amorphous In-Ga-Zn oxide (In:Ga:Zn = 3:1:1), Ga atom (with a share of the trapped electrons; neighbours O at 1.88, 1.90 and 1.96 Å; nearest metal In at 2.71 Å; 1.75 Å from the defect) at an O vacancy with one H 2.7 Å away (charge -1; as H on metal; the missing O was bonded to 2 In and 1 Ga; the metals nearest to the vacant site are In at 1.5 Å, Ga at 1.7 Å, In at 2.9 Å, Zn at 3.2 Å and In at 3.3 Å); HSE06 on r²SCAN geometries (remark: such values missed their lab check; a learned potential made the glass; metals trap two of the electrons, and in HSE06 such forms are almost never as stable as charge +1; includes a lasting rearrangement of the glass); ⁷¹Ga QCC (C_Q) -10.3 MHz; quadrupolar asymmetry parameter η_Q 0.22
cubic Mo3Si (trimolybdenum silicide) (space group Pm-3n, no. 223), Be interstitial migration; DFT (r2SCAN); Bader charge of Be in the lowest-energy configuration 1.25 e; magnetic moment of Be in the lowest-energy state 0 μB; ΔV_rel (ground state) 11.4 Å3; nearest beryllium-molybdenum separation in the lowest-energy state 2.01 Å; nearest beryllium-silicon separation in the lowest-energy state 2.23 Å
HfZrO4 (hafnium zirconate) (space group Pc, no. 7), Al(Hf)-Ga(Hf) associate, polar orthorhombic phase, Hf and Zr in alternate (001) planes, charge -2, atom: Ga with 6 O at 1.94 to 2.28 Å, part of the defect; DFT (r2SCAN); ground-state q_Bader(Ga) 1.97 e
bilayer of MoSiGeN4 (N-Ge-N-Mo-N-Si-N from the bottom) on MoSiGeN4 (N-Si-N-Mo-N-Ge-N from the bottom) in AbBcBbA BaAcAaB stacking, stacking listed bottom to top, anions in uppercase; rev-vdW-DF2 with spin-orbit coupling (remark: not checked against measurements); vacuum-aligned VBM at Γ (upper-side vacuum) -5.288 eV; contribution of layer 1 from the bottom to the valence band maximum 50 %; contribution of layer 2 from the bottom to the valence band maximum 50 %; E_CBM(K) − E_vac (top side) -4.065 eV; contribution of layer 1 from the bottom to the conduction band minimum 50 %; contribution of layer 2 from the bottom to the conduction band minimum 50 %
cubic TaC (tantalum(IV) carbide) (space group Fm-3m, no. 225), Cd diffusing by the vacancy mechanism, Ta-site species + V_Ta pair, chemical-potential range cut off by elemental precipitation or spontaneous vacancies, stability against other compounds not imposed; PBEsol on r²SCAN geometries (remark: the same calculation in r2SCAN missed its lab check; an upper bound; diffusion in real samples may be far faster); activation energy of diffusion with equilibrium vacancies, Ta-rich 8.65 eV; activation energy of diffusion with equilibrium vacancies, C-rich 8.22 eV
O vacancy near the o-Hf0.5Zr0.5O2(100)/a-Al2O3 interface, interface 2, 4.6 Å deep in orthorhombic Hf0.5Zr0.5O2, 1 bonds to Hf and 2 to Zr; TASK (remark: one site in one model; shallow levels aren't counted); preferred charge state with E_F at the top of the valence band of orthorhombic Hf0.5Zr0.5O2 2 e; preferred charge state with E_F at the bottom of the conduction band of orthorhombic Hf0.5Zr0.5O2 -2 e
hydroxylated α-Al2O3(0001), with 15.3 bridging OH per nm², reaction O-H* + (O)2MoCl3* → (O)3MoCl2* + HCl (later ligand exchange; following O-H* + MoCl5 → O-MoCl4* + HCl and then O-H* + O-MoCl4* → (O)2MoCl3* + HCl; the grafted Mo is bonded to two O and one OH of the surface), 1.37 nm² cell; r²SCAN+rVV10; net charge of the reacting Mo atom from Bader analysis of the transition state 2.44 e; net charge of the reacting Cl atom from Bader analysis of the transition state -0.69 e
Ir(acac)(CO)2(a) → Ir(CO)2(a) + acac(a) on O-covered Ir(111), 5.0 O per nm², 1.61 nm² cell, acac: acetylacetonate; harmonic transition-state theory on RPBE//rev-vdW-DF2 (remark: only an estimate, as no saddle converged; may be too fast, as any rise to the separated fragments isn't counted); lg(k_fwd/s⁻¹) at 200 °C 1.2; lg(k_fwd/s⁻¹) at 300 °C 3.3; lg(k_fwd/s⁻¹) at 400 °C 4.8; log10 of the reactive uptake coefficient at 300 °C, excluding site blocking by the layer -13.1